First-principles data

| Compound | System | Theory | Remark | Result |
|---|---|---|---|---|
| a 3-atom Co cluster on Si(100)-(2×1), with one NH2 and one H on each dimer, and every NH2 on the same side of the row | lowest form found, including any reaction with the surface | r2SCAN+rVV10 | this method missed its lab check; may include a change of the surface itself; an atom lies within the surface; it reacts with the surface, and a lower structure may well be missing; the reference is hcp Co, though this method puts fcc lower | energy per atom above the bulk-metal reference 1.10 eV |
| Mo_2 on α-cristobalite SiO2(101) with 4.9 F/nm² | best structure from the search, no reaction with the substrate | DFT-PBEsol | the same calculation in r2SCAN+rVV10 missed its lab check | energy per atom above the bulk-metal reference 4.74 eV; binding energy per atom relative to free atoms (positive = bound) 2.38 eV |
| a 3-atom Co cluster on Ir(111) | lowest form found, unreacted with the surface | r2SCAN+rVV10 | this method missed its lab check; the reference is hcp Co, though this method puts fcc lower | energy per atom above the bulk-metal reference 0.59 eV |
| Mo_4/TiN(111)-Ti (clean surface, Ti-terminated) | best structure from the search, no reaction with the substrate | RPBE | the same calculation in r2SCAN+rVV10 missed its lab check; the slab's magnetism may be an artefact | energy per atom above the bulk-metal reference 0.84 eV; binding energy per atom relative to free atoms (positive = bound) 4.81 eV; splitting energy into 2-atom + 2-atom adsorbed clusters 0.63 eV |
| Ru5 cluster adsorbed on the bare (100) surface of distorted cubic TaN | best structure from the search, no reaction with the substrate | DFT-PBEsol | the same calculation in r2SCAN+rVV10 missed its lab check; a soft, vacancy-free slab, unlike the real crystal | energy per atom above the bulk-metal reference 1.63 eV; binding energy per atom relative to free atoms (positive = bound) 6.13 eV; splitting energy into 3-atom + 2-atom adsorbed clusters 1.36 eV |
| a 3-atom Pd cluster on Cu(111) | lowest form found, unreacted with the surface | r2SCAN+rVV10 | this method missed its lab check; this method wrongly makes the bulk metal magnetic | energy per atom above the bulk-metal reference 0.59 eV |
| a 6-atom Pt cluster on a free monolayer of MoS2, with one top S in 16 missing | lowest form found, unreacted with the surface | r2SCAN+rVV10 | this method missed its lab check | energy per atom above the bulk-metal reference 1.42 eV; binding energy per atom relative to free atoms (positive = bound) 4.69 eV |
| a 2-atom Ir cluster on bare Si0.5Ge0.5(100), with buckled dimers (p(2×2)) | lowest form found, including any reaction with the surface | rev-vdW-DF2 | the same calculation in r2SCAN+rVV10 missed its lab check; may include a change of the surface itself; an atom lies within the surface; it reacts with the surface, and a lower structure may well be missing | energy per atom above the bulk-metal reference 0.66 eV; binding energy per atom relative to free atoms (positive = bound) 7.05 eV |
| Mo_3 cluster on monolayer MoTe2 | best structure from the search, no reaction with the substrate | r2SCAN+rVV10 | this method missed its lab check; the flat form isn't level | energy per atom above the bulk-metal reference 3.60 eV; binding energy per atom relative to free atoms (positive = bound) 2.39 eV |
| 5-atom ruthenium cluster supported on hydroxylated α-Al2O3(0001) bearing 15.3 bridging OH per square nanometre | best structure from the search, no reaction with the substrate | r2SCAN+rVV10 | this method missed its lab check; the program warned about an electronic state | energy per atom above the bulk-metal reference 3.28 eV; binding energy per atom relative to free atoms (positive = bound) 3.40 eV; splitting energy into 3-atom + 2-atom adsorbed clusters 3.87 eV |
| 4-atom platinum nucleus on the clean monoclinic HfO2(-111) surface | best structure from the search, no reaction with the substrate | rev-vdW-DF2 | the same calculation in r2SCAN+rVV10 missed its lab check | energy per atom above the bulk-metal reference 1.62 eV; splitting energy into 2-atom + 2-atom adsorbed clusters 2.70 eV |
| Ta_4 cluster on monolayer WSe2 | best structure from the search, no reaction with the substrate | rev-vdW-DF2 | the same calculation in r2SCAN+rVV10 missed its lab check | energy per atom above the bulk-metal reference 3.26 eV; binding energy per atom relative to free atoms (positive = bound) 5.00 eV |
| cluster of 5 Ru atoms on pristine, unpassivated wurtzite ZnO(10-10) | best structure from the search, no reaction with the substrate | DFT-PBEsol | the same calculation in r2SCAN+rVV10 missed its lab check | energy per atom above the bulk-metal reference 2.59 eV; binding energy per atom relative to free atoms (positive = bound) 5.18 eV |
| adsorbed Co3 cluster on the basal plane of monolayer 1T-PtSe2 | best structure from the search, no reaction with the substrate | r2SCAN+rVV10 | this method missed its lab check; rests on an intact structure that is metastable against reacting with the surface; the reference is hcp Co, though this method puts fcc lower | energy per atom above the bulk-metal reference 2.16 eV |
| copper cluster (n = 2) on a bare InP(110) substrate | best structure from the search, no reaction with the substrate | r2SCAN+rVV10 | this method missed its lab check; rests on an intact structure that is metastable against reacting with the surface | energy per atom above the bulk-metal reference 0.94 eV; binding energy per atom relative to free atoms (positive = bound) 3.20 eV |
| cobalt cluster (n = 2) on a bare GaAs(110) substrate | putative global minimum, including any reaction with the surface | r2SCAN+rVV10 | this method missed its lab check; an atom lies within the surface; it reacts with the surface, and a lower structure may well be missing; the reference is hcp Co, though this method puts fcc lower | energy per atom above the bulk-metal reference 1.43 eV |
| ruthenium cluster containing 4 atoms, supported on platinum(111) | best structure from the search, no reaction with the substrate | r2SCAN+rVV10 | this method missed its lab check; the program warned about an electronic state | energy per atom above the bulk-metal reference 1.44 eV; binding energy per atom relative to free atoms (positive = bound) 5.23 eV; splitting energy into 2-atom + 2-atom adsorbed clusters 1.21 eV |
| cobalt cluster (n = 5) on a bare MgO(100) substrate | best structure from the search, no reaction with the substrate | r2SCAN+rVV10 | this method missed its lab check; the reference is hcp Co, though this method puts fcc lower | energy per atom above the bulk-metal reference 2.06 eV |
| palladium cluster containing 4 atoms, supported on cobalt(0001) | best structure from the search, no reaction with the substrate | RPBE | the same calculation in r2SCAN+rVV10 missed its lab check; this method wrongly makes the bulk metal magnetic | energy per atom above the bulk-metal reference 0.09 eV |
| Ru_5 adsorbed on pristine β-Mo2N(001) | best structure from the search, no reaction with the substrate | RPBE | the same calculation in r2SCAN+rVV10 missed its lab check | energy per atom above the bulk-metal reference 1.17 eV; binding energy per atom relative to free atoms (positive = bound) 4.80 eV |
| Co_5 adsorbed on pristine β-Si3N4(0001) | best structure from the search, no reaction with the substrate | r2SCAN+rVV10 | this method missed its lab check; the surface is metastable, as it has a lower form; the reference is hcp Co, though this method puts fcc lower | energy per atom above the bulk-metal reference 0.45 eV |
| 5-atom ruthenium nucleus on the clean monoclinic ZrO2(-111) surface | best structure from the search, no reaction with the substrate | r2SCAN+rVV10 | this method missed its lab check | energy per atom above the bulk-metal reference 2.42 eV; binding energy per atom relative to free atoms (positive = bound) 4.25 eV; splitting energy into 3-atom + 2-atom adsorbed clusters 3.23 eV |
| 4-atom Ag cluster on clean Ge(100), p(2×2) asymmetric-dimer reconstruction | best structure from the search, no reaction with the substrate | DFT-PBEsol | the same calculation in r2SCAN+rVV10 missed its lab check | energy per atom above the bulk-metal reference 0.46 eV; binding energy per atom relative to free atoms (positive = bound) 2.63 eV; splitting energy into 2-atom + 2-atom adsorbed clusters 0.61 eV |
| Co_3/WC(0001)-W (clean surface, W-terminated) | best structure from the search, no reaction with the substrate | r2SCAN+rVV10 | this method missed its lab check; the reference is hcp Co, though this method puts fcc lower | energy per atom above the bulk-metal reference 0.39 eV |